Calculated properties

Compound & Case & Theory & Remark & Distance from the ruthenium centre to a ligand fluorine atom [angstrom] & Distance from the ruthenium centre to a ligand carbon atom [angstrom] & Angle subtended at Ru by two C atoms [degrees] & ∠C–Ru–F [degrees] & Angle subtended at Ru by two F atoms [degrees] \\
\hline
gaseous RuF2(CO)2 & name: dicarbonyldifluororuthenium & ωB97X-D3(BJ) & a ground state's spin is unsure & 1.931 & 1.806 & 86 & 101 & 150 \\